Simulation summary

Compound	Symmetry	System	Functional	Remark	Calculated Eg [eV]	expt.
Co2Ni2Cu	P-3m1	-	PBEsol+DMFT	-	0.00	-
B8 barium oxide	-	(10-10) surface, d_slab = 13.0 Å	HSE06 hybrid DFT	-	1.77	bulk BaO (cubic, Fm-3m): band gap = 3.8 eV (300 K)
ScAsO4	P21/c	-	LAK	-	2.68	-
NiSiP2	P3m1	(11-20) surface, d_slab = 3.4 Å	HSE03	-	0.00	-
SnGe3Se3Te	R3m	(11-20) surface, d_slab = 6.1 Å	HSE06 hybrid DFT	-	1.10	-
SrRhZn	P4/nmm	(100) surface, d_slab = 11.2 Å	HSE06 hybrid DFT	-	0.00	-
HMnCl3	P-1	2D sheet, 1L nanosheet	DFT-LDA	not the ground state	1.37	-
ScRuCoP2	I-4m2	(100) surface, 5.7 Å film	HSE06 hybrid DFT	-	0.00	-
SrPdAs	P6_3/mmc	(11-20) surface, d_slab = 6.4 Å	HSE06 hybrid DFT	-	0.00	-
W2Co3	Fdd2	-	HSE06 hybrid DFT	-	0.00	-
Ag3SnSb	P2_1/m	-	optB88-vdW	-	0.00	-
ScPd5Ge2	Immm	-	HSE06 hybrid DFT	-	0.00	-
dicalcium plumbide	Pnma	(100) surface, d_slab = 11.0 Å	HSEsol	-	0.62	bulk Ca2Pb (PbCl2 type, Pnma): band gap = 0.46 eV
Cr4Al	I4/m	-	HSE03	-	0.00	-
BaAl2Ti2O8	P-3	(10-11) surface, d_slab = 8.2 Å	HSEsol+SOC	-	5.70	-
Bi2Sb4SeTe8	C2/m	-	SG4	doubtful: the gap is so narrow that the bands may be crossed or inverted	0.08	-
Sn3O4	Pbam	(100) surface, 7.3 Å film	r2SCAN meta-GGA	-	1.29	bulk Sn3O4 (phase not stated): optical gap = 2.73 eV (microwave-hydrothermal flower-like microspheres)
In2Al2N3P	P3m1	(11-20) surface, d_slab = 8.5 Å	r²SCAN+SOC	-	0.61	-
Ca3SnSe4	P4/mmm	(110) surface, d_slab = 11.8 Å	HSE06 hybrid DFT	-	1.98	-
CoPS	Pmn21	(110) surface, 13.3 Å film	HSE06 hybrid DFT	-	0.93	bulk CoPS (pyrite-type derivative, tetragonal): band gap = 0.4 eV (298 K)
PtNiAl2	-	thin film exposing the (110) face, thickness: approx. 8 Å	HSEsol	-	0.00	-
ZrFeP	Pnma	-	HSE06 hybrid DFT	-	0.00	-
gallium(I) tetrachloroaluminate	P2_1/c	-	HSE12	-	5.53	-
ZrCoSi	P2_1/m	(010) surface, d_slab = 3.8 Å	HSE06 hybrid DFT	doubtful	0.45	-
simple hexagonal graphite (carbon)	-	2D sheet, N = 4 layers	non-SCC DFTB+LJ (tight binding)	-	0.00	C (graphene, P6/mmm): band gap = 0.0 eV (monolayer)
TaWNb2Co6Al6	I4mm	-	WC	-	0.00	-
Cd2Zn3S4Se	Imm2	-	HISS	-	2.75	-
Au2AgIn	I-4m2	-	HSEsol+SOC	-	0.00	-
Ta3Fe7CoSn	R3m	-	r2SCAN meta-GGA	-	0.00	-
Mg2SeBr2	C2/m	-	r²SCAN+D3(BJ)	-	3.70	-
MnAl5	P6_322	-	HSEsol	-	0.00	-
Ni2CuIn2	-	thin film exposing the (11-20) face, ca. 8 Å thick, in the ordered crystal's own setting, outermost In sites occupied by Sn	HISS	-	0.00	-